A free-standing 2D crystal of H3CdSI3 [No. 1] (2 layers) was studied in HSE06+D3, where its energy of cleavage equals 0.12 J/m².
A free-standing 2D crystal of ordered WSe1.5Te0.5 [No. 10] (2 layers) was studied in LDA, where its energy of cleavage equals 0.32 J/m².
Within rVV10, a free-standing 2D crystal of NbMoS3Se [No. 6] (1 layer) is found to have an energy of cleavage of 0.50 J/m².
Within rVV10, a sheet of Ga2SeS [Pm] (2 layers) is found to have an energy of cleavage of 0.32 J/m².
A free-standing 2D crystal of magnesium telluride (MgTe) [No. 166] (3 layers) was studied in PET-MAD-S 1.6+D3(BJ) (machine-learned potential), where its energy of cleavage equals 0.21 J/m².
Within rVV10, a free-standing 2D crystal of AsNbO4 [No. 2] (1 layer) is found to have an energy of cleavage of 0.34 J/m².
A free-standing 2D crystal of nickel selenide (NiSe) [No. 166] (3 layers) was studied in LDA, where its energy of cleavage equals 0.49 J/m².
Within r²SCAN+D3(BJ), a free-standing 2D crystal of VPt3S3Se5 [No. 8] (1 layer) is found to have an energy of cleavage of 0.42 J/m².
Within rVV10, a free-standing 2D crystal of TaMoS3Se [No. 8] (3 layers) is found to have an energy of cleavage of 0.51 J/m².
A sheet of CuTeSeCl [P21/c] (3 layers) was studied in r²SCAN+D4, where its energy of cleavage equals 0.33 J/m².
Within r²SCAN+D3(BJ), a free-standing 2D crystal of HfZr2S6 [No. 162] (3 layers) is found to have an energy of cleavage of 0.35 J/m².
A free-standing 2D crystal of NiSeS [No. 166] (1 layer) was studied in r²SCAN+D3(BJ), where its energy of cleavage equals 0.55 J/m².
Within r²SCAN+rVV10, a free-standing 2D crystal of zinc molybdate (ZnMoO4) [No. 15] (2 layers) is found to have an energy of cleavage of 0.44 J/m².
Within r²SCAN+D3(BJ), a free-standing 2D crystal of TaPt2S3Se3 [No. 8] (1 layer) is found to have an energy of cleavage of 0.41 J/m².
A free-standing 2D crystal of TeSe2 [No. 5] (5 layers) was studied in rVV10, where its energy of cleavage equals 0.54 J/m².
A free-standing 2D crystal of zirconium diselenide (ZrSe2) [No. 166] (4 layers) was studied in HSE06+D3, where its energy of cleavage equals 0.24 J/m².